{"formula": "substrate-free Hf0.5Zr0.5O2 film 6 cation layers thick, cut parallel to the (001) plane of the tetragonal P42/nmc crystal", "case": "3 H2O adsorbed on each side of the slab per 26 Å² cell, Hf and Zr on alternating planes, indexed to a 3.6 × 3.6 × 5.2 Å bulk cell", "xc": "HSE06 on r2SCAN+rVV10 geometries", "remark": "the same calculation in r2SCAN+rVV10 missed its lab check; the film left that phase as it relaxed, and what it became depends on the search", "E_ads per H2O on the clean slab (negative if exothermic) [eV]": -0.935}
{"formula": "a free-standing (011) film of 8 cation layers cut from polar orthorhombic (Pca21) ZrO2", "case": "polar axis c, with 1 × (O replaced by N on the positive face and H⁺ added on the negative face) per 38 Å² cell", "xc": "PBEsol on r2SCAN+rVV10 geometries", "remark": "not checked against measurements; rough, as the bare film leaves this phase", "per-pair energy of placing charges on the bare film's surfaces by reaction with NH3 and elimination of H2O (negative means energetically favourable) [eV]": 2.240}
{"formula": "polar o-phase (Pca21) HfO2 (011) film with 8 layers of metal ions and vacuum on both sides", "case": "P along c, adsorption of 1 NH2⁻ on the P+ surface and 1 H⁺ on the P− surface per 37 Å²", "xc": "one-shot HSE06 on r2SCAN+rVV10 orbitals and geometries", "remark": "not checked against measurements; rough, as the bare film leaves this phase", "adsorption energy ΔE_ads of NH3 on the bare slab, normalized per pair of surface charges added (negative if stabilizing) [eV]": -0.263}